{"formula": "Ti2Co3NiSi2Ge2", "sg": "No. 5", "xc": "DFT-LDA", "remark": "doubtful: it includes the strain energy of another functional's geometry", "E_mix (ref. Ti2Co3NiSi4 and Ti2Co3NiGe4, both C222) [meV atom⁻¹]": 0.910}